First-principles data

| Crystal | Space group | Case | Method | Average surface formation energy [J/m2] | Mean direction-averaged surface stress (tensile positive) [N/m] |
|---|---|---|---|---|---|
| B2Fe5Si | I4/mcm, #140 | (110) face, outermost layer half a plane of B, subsurface 2 Fe and, on the other side, outermost layer half a plane of B, subsurface Fe4B2 | DFT-r2SCAN | 2.54 | 3.2 |
| As2V3 | P4/m, #83 | (110) face, outermost layer half a plane of V, subsurface 2 As | DFT-r2SCAN | 1.40 | -0.7 |